{"compound": "Ni2Si", "space_group": "P-62m", "method": "DFT (r2SCAN)", "phonon-limited resistivity at 300 K [μΩ cm]": 14.0, "experiment": "Ni2Si (orthorhombic, Pnma): resistivity 25 μΩ cm (approximate)"}
{"compound": "ZrNiP2 (zirconium nickel phosphide)", "space_group": "P4/nmm", "method": "DFT (r2SCAN)", "phonon-limited resistivity at 300 K [μΩ cm]": 27.0}
{"compound": "Heusler InAg2Y", "method": "DFT (r2SCAN)", "phonon-limited resistivity at 300 K [μΩ cm]": 21.0}
{"compound": "HfAsS", "space_group": "Immm", "method": "PBEsol + spin-orbit coupling", "phonon-limited resistivity at 300 K [μΩ cm]": 81.0}
{"compound": "La5BiTe4 (lanthanum bismuth telluride)", "space_group": "I4/mmm", "method": "PBEsol + spin-orbit coupling", "phonon-limited resistivity at 300 K [μΩ cm]": 27.0}
{"compound": "NiPtSi2", "space_group": "P21/m", "method": "DFT (r2SCAN)", "phonon-limited resistivity at 300 K [μΩ cm]": 21.0}
{"compound": "intermetallic Ti4WIr3", "space_group": "I4/mmm", "method": "PBEsol + spin-orbit coupling", "phonon-limited resistivity at 300 K [μΩ cm]": 41.0}
{"compound": "ErNiGa", "space_group": "Pnma", "method": "DFT (r2SCAN)", "phonon-limited resistivity at 300 K [μΩ cm]": 44.0}
{"compound": "hexagonal ZrP", "space_group": "P6_3/mmc", "method": "DFT (r2SCAN)", "phonon-limited resistivity at 300 K [μΩ cm]": 30.0}
{"compound": "intermetallic Au4Al", "space_group": "P2_13", "method": "DFT (r2SCAN)", "phonon-limited resistivity at 300 K [μΩ cm]": 49.0, "experiment": "Au4Al (cubic): resistivity 37.5 μΩ cm"}
{"compound": "EuAuGe", "space_group": "Imm2", "method": "DFT (PBEsol)", "phonon-limited resistivity at 300 K [μΩ cm]": 40.0}
{"compound": "Nb5Al2C3 (niobium aluminum carbide)", "space_group": "R-3m", "method": "DFT (r2SCAN)", "phonon-limited resistivity at 300 K [μΩ cm]": 29.0}